[PBEsol+DMFT] Zr2TiPt [P4/mmm, #123]: computed band gap = 0.00 eV